Computed values

GGA-PBEsol run on Ti2W (Cmcm) finished: enthalpy of formation = 0.11 eV per atom
HSE06 run on γ-molybdenum monocarbide, +2% (0001) biaxial strain finished: calculated electronic band gap = 0.00 eV; vs experiment: unstrained MoC (NaCl type, Fm-3m): band gap = 0 eV (a metal, no gap)